Calculated properties

compound	space group	system	theory	remark	result
vapor-phase conversion of AlH2(C2H5) and BH3 into AlH3 and BH2CH2CH3 by exchange of ligands	-	-	ωB97X-D3(BJ)	-	Al-H distance (new bond in the first product) 1.59 Å; Al-H Mayer bond order (new bond in the first product) 0.95; Hirshfeld charge on the Al in the first product 0.49 e; B-C distance (new bond in the second product) 1.56 Å; B-C Mayer bond order (new bond in the second product) 1.10; Hirshfeld charge on the B in the second product 0.17 e
gallium dangling bond back-bonded to three N atoms with an H atom added, near the interface of Si3N4 on the polar faces of Al0.25Ga0.75N	-	0.6 Å into Al0.25Ga0.75N from its metal-face (0001) plane, which forms interface 1 with Si3N4	HSE06	one site in one model; a lower structure may be missing; a form with H as a separate proton is probably lower; not checked against measurements	binding energy (positive if bound) relative to a free H atom (charge 0 before and after) 3.48 eV; binding energy (positive if bound) relative to a free H atom (Fermi level at the VBM of Al0.25Ga0.75N) 0.59 eV
hydroxylated beta-Ga2O3 (010) surface with 5.8 terminal and 5.8 bridging OH groups per square nanometre	-	reaction OH* + AcOH → OAc* + H2O (surface group's replacement), 1.37 nm² surface cell	rev-vdW-DF2//r2SCAN+rVV10	not checked against measurements	adsorption energy before reaction (negative if bound) -1.13 eV; reaction energy (from the separated reactants to the separated products) -0.53 eV; reaction energy (from the separated reactants to the adsorbed products, before desorption) -1.13 eV; desorption energy of the gaseous product 0.60 eV
amorphous GeO2	-	reaction Ge-O + NH3 → Ge-NH2 + H-O of one molecule with one Ge-O bond, at one 1.76 Å bond picked as typical, with the attacked Ge bonded to O at 1.76, O at 1.76, O at 1.76 and O at 1.77 Å, and the leaving O to 2 Ge at an angle of 126° to the bond	r2SCAN on r2SCAN+rVV10 geometries	not checked against measurements; a learned potential made the glass; other bonds change too; includes a lasting rearrangement of the glass	energy of the molecule beside the bond before it reacts (relative to the free gas and the empty glass) -0.91 eV
MoCl4 adsorbed on the CH3-precovered Si-terminated Mo3Si(110) surface (7.4 CH3/nm²)	-	surface cell area 1.35 nm²	rev-vdW-DF2	the layer has a lower arrangement that the search missed; a rough estimate, and no saddle; the path's top lies elsewhere	energy to press the molecule through the layer, relative to the gas 0.45 eV
adsorbate-free Cu(100) surface	-	ordered monolayer of the phosphonic acid C11H26NO3P (R-PO(OH)2 → RPO3H* + ½ H2, R = 11-aminoundecyl), coverage 4.51 molecules nm⁻², 2 per surface cell	optB88-vdW on rev-vdW-DF2 geometries	not checked against measurements; noisy by about 0.05 eV	work function of the uncoated surface 4.85 eV
amorphous In-Zn oxide (In:Zn = 5:1)	-	O atom (of a hydroxyl; neighbours In at 2.24 Å (which has 6 O), In at 2.42 Å (5 O), In at 2.51 Å (5 O); H at 0.971 Å; 0.97 Å from the defect) at an O vacancy holding two H (charge +2; as one H on metal and a hydroxyl; the missing O was bonded to 3 In; nearest metals In at 2.0 Å, In at 2.3 Å, In at 2.7 Å, Zn at 2.8 Å and In at 3.5 Å)	r2SCAN	such values missed their lab check; a learned potential made the glass	quadrupole coupling C_Q of ¹⁷O -6.14 MHz; field-gradient asymmetry η 0.57
otherwise adsorbate-free β2(2×4) InAs(001)	-	reaction CH3* + H* → CH4(g) (recombinative desorption) at a threefold atom at the trench's edge and the dimer atom that it bears (In-CH3 and As-H), 2.96 nm² surface cell	HSE06-D3(BJ)//r2SCAN+rVV10	r2SCAN+rVV10 missed its lab check on barriers; a higher saddle may lie on the way	activation barrier 1.74 eV; reverse barrier (from the adsorbed products) 2.24 eV
bare zinc-blende ZnS(110)	-	etch step *SH + *SH → *S + H2S(g) (H2S forming from SH and a neighbouring SH; once the site has reacted with 2 HF), 1.22 nm² cell	RPBE//r2SCAN+rVV10	not checked against measurements; the initial surface has a lower form; the initial surface may have a lower form	reaction energy (to the separated products) -0.60 eV; reaction energy (to the adsorbed products, before desorption) -0.83 eV
Mo(CO)6* on CO-precovered Si-terminated t-MoSi2(112) (8.5 CO per nm²)	-	surface cell area 1.65 nm²	optB88-vdW//rev-vdW-DF2	the same calculation in rev-vdW-DF2 missed its lab check on clean surfaces; the surface itself rearranges; the layer rearranges into a lower form than its reference; an adsorbed state may be short-lived; may include a further rebuilding of the surface; the layer is metastable	adsorption energy (negative if bound) -0.08 eV; change in adsorption energy from the clean surface (positive if weaker) 0.56 eV
SiH2I2 adsorbed on Ru/Si-terminated CsCl-type RuSi(110) precovered with 16.5 Ru per nm²	-	surface cell area 0.97 nm²	optB88-vdW//rev-vdW-DF2	the same calculation in rev-vdW-DF2 missed its lab check on clean surfaces; the program warned about an electronic state; an adsorbed state may be short-lived; it may split as it lands	adsorption energy (negative if bound) -1.56 eV
zinc-blende GaAs	F-43m	Au on Ga's site, charge 0, spin 1, about C3v symmetry, nucleus: Ga with 4 As at 2.45 to 2.47 Å, 3.99 Å from the atom with the most spin, mean of 6 alike	HSE06	the ground state is unsure; sensitive to the k-mesh; the isotropic part lacks core polarization	isotropic ⁶⁹Ga hyperfine coupling a -8.09 MHz; axial ⁶⁹Ga hyperfine coupling b (A∥ = a + 2b) 2.90 MHz
amorphous Al2O3 bearing 7.2 OH groups per square nanometer	-	surface O atom (bonded to H and 2 Al, and to Zr of the adsorbate; donating an H bond to O; 1.2 Å below the adsorbate-free surface's top heavy atom) beside intact adsorbed Zr(NMe2)4, coverage 0.45 × 10¹⁴ cm⁻²	PBEsol ΔSCF on r2SCAN+rVV10 geometries	its lab check passed, but had no case like this; one small patch, and a learned potential made the glass; the surface is metastable, as it has a lower form; at best metastable, as a reacted form is lower	core-level O 1s binding energy (from the vacuum level of the adsorbate-free surface, calibrated to one measured line) 537.15 eV; core-level O 1s binding-energy shift (relative to the substrate's own line) 1.11 eV
polar orthorhombic (Pca21) HfO2 with Ti on 12.5% of the cation sites	-	clamped to the polar phase's (001) plane at -2% biaxial strain, in its own lowest orientation, one quasi-random Hf28Ti4O64 cell	r2SCAN+rVV10	not checked against measurements	shortest edge of the pseudocubic cell 4.878 Å; middle edge of the pseudocubic cell 5.108 Å; longest edge of the pseudocubic cell 5.230 Å
LiIr3	Imm2, no. 44	-	r2SCAN + Boltzmann transport	this method missed its lab check	phonon-limited resistivity at 295 K (along a) 9.06 μΩ cm; phonon-limited resistivity at 295 K (along b) 22.8 μΩ cm; phonon-limited resistivity at 295 K (along c) 16.9 μΩ cm; phonon-limited resistivity at 295 K (averaged over directions) 14.1 μΩ cm
nitrided SiO2 on (001) silicon	-	O atom (bonded to 1 P at 1.63 Å and 1 Si at 1.64 Å with an angle of 135°; bonded to the added P; 5.6 Å into the amorphous SiO2 from the other interface) at a Si dangling bond (backed by three O) with P in place of the Si (charge 0; 5.9 Å into the amorphous SiO2 from the interface) in a stack	r2SCAN ΔSCF on HSE06 geometries	atoms' shifts narrowly missed their lab check; one small model of the interface	core-level O 1s binding-energy shift (relative to the mean line inside the amorphous SiO2 without the defect) 0.09 eV